Computed values

We ran optB86b-vdW on Ca₅Mg in P6̄m2 (remark: doubtful: it includes the strain energy of another functional's geometry) and found that its formation energy is 0.03 eV per atom.
We ran r²SCAN on Zr2MoCu in Fm-3m and found that its formation energy is -0.07 eV per atom.
We ran MS2 on InAlBSb₃ in P3m1 (remark: doubtful: it includes the strain energy of another functional's geometry) and found that its formation energy is 0.23 eV per atom.
We ran PBEsol on Pt₂Pb₃Se₂Te₃ in R3m and found that its formation energy is -0.28 eV per atom.
When La₂CoGaSb in P4/mmm is calculated with MACE-MPA-0 (machine-learned potential), the formation energy is -0.67 eV per atom.
We ran PBEsol on CsSrInI₆ in P312 and found that its formation energy is -1.32 eV per atom.
We ran PBEsol on Na2LaBiTeS3 in Pm and found that its formation energy is -1.22 eV per atom.
When PbHg₂ZnTeS₃ in Pmm2 is calculated with PBEsol, the formation energy is -0.31 eV per atom.
We ran RPA@r2SCAN on V3CrW2 in Amm2 and found that its formation energy is -0.05 eV per atom.
We ran HSE06 on CdY₂ScN in P4/mmm (remark: doubtful: it includes the strain energy of another functional's geometry) and found that its formation energy is -1.00 eV per atom.
When NbW2MoB4 in Amm2 is calculated with r2SCAN+D3(BJ), the formation energy is -0.57 eV per atom.
When NbSi₅C₆ in P3m1 is calculated with MS-B86bl, the formation energy is -0.11 eV per atom.
We ran optB88-vdW on HfTiAg in P4/nmm (remark: doubtful: it includes the strain energy of another functional's geometry) and found that its formation energy is -0.09 eV per atom.
We ran PBEsol on TaGe₂ in P4/nmm and found that its formation energy is -0.21 eV per atom.
When BaCo₂SbAs in I4mm is calculated with PBEsol, the formation energy is -0.52 eV per atom.
When LiGeNO in Pmmn is calculated with BLYP, the formation energy is -0.97 eV per atom.
When CaZnOTe in P6₃mc is calculated with LDA (remark: doubtful: it includes the strain energy of another functional's geometry), the formation energy is -1.72 eV per atom.
When LiIrS₂ in P3̄m1 is calculated with RPA@r2SCAN, the formation energy is -0.91 eV per atom.
We ran r²SCAN on stannite BeCu₂SnSe₄ in I4̄2m and found that its formation energy is -0.47 eV per atom.
We ran MACE-MPA-0 (machine-learned potential) on MgAg4Zn2Ga in P4/mmm (remark: doubtful: it relaxed to a cell whose proportions differ from the given one's by over 8%) and found that its formation energy is -0.09 eV per atom.
We ran r²SCAN on Li₂Ga₂STe₃ in C2 and found that its formation energy is -0.84 eV per atom.
When stannite-type Cu₂CdSiTe₄ is calculated with HSE06, the formation energy is -0.31 eV per atom.
When RbLi₂ScP₂ in P3̄m1 is calculated with SG4, the formation energy is -0.78 eV per atom.
When Cd₄SnSSe₄ in R3m is calculated with r²SCAN, the formation energy is -0.62 eV per atom.
We ran LDA on Ca₃Mg₂Cu₂P₄ in P3̄m1 and found that its formation energy is -0.96 eV per atom.
When Y₃PS₂ in Immm is calculated with HSE06, the formation energy is -2.16 eV per atom.
When LaYPtCu in Amm2 is calculated with HSE06, the formation energy is -0.78 eV per atom.
We ran r²SCAN on Mg₃Pd₆AgAu₂ in C2/m and found that its formation energy is -0.51 eV per atom.
We ran LDA on HfPdSi in P6̄2m (remark: doubtful: it includes the strain energy of another functional's geometry) and found that its formation energy is -0.97 eV per atom.
We ran PBEsol on W2NbCN2 in Imm2 and found that its formation energy is -0.50 eV per atom.
We ran PET-OMat-S (machine-learned potential) on Ga₄P₂AsSb in P3m1 and found that its formation energy is -0.27 eV per atom.
We ran TM on C₂Si₃ in Cm (remark: doubtful: it includes the strain energy of another functional's geometry) and found that its formation energy is 0.41 eV per atom.